DFT results

With DFT-HSE06, we obtain for a Te-for-As substitution (Te_As) in ordered AlSb0.5As0.5 (P-4m2) (chemically ordered alloy) a minimum Te–Al interatomic distance in charge state +1 of 2.72 Å and an off-center distance of the Te dopant, charge state +1 of 0.00 Å.